First-principles data

1. Ca2PCl [R-3m]: r2SCAN ρ_calc 2.39 g/cm3, energy relative to competing phases 15 meV/atom, cohesive energy per atom 4.15 eV/atom
2. V₃BC [C2/m]: r2SCAN E_f -0.67 eV/atom